Computed values

DFT-LDA predicts that CuAu-ordered GaAlAs2 in P-4m2 has a volume of 22.3 Å^3/atom.
MACE-MPA-0+D3(BJ) (machine-learned potential) gives Sn2GeSiO8 in C2, monoclinic a lowest optical-branch frequency at the BZ center (negative for an imaginary mode) of 66.91 cm-1.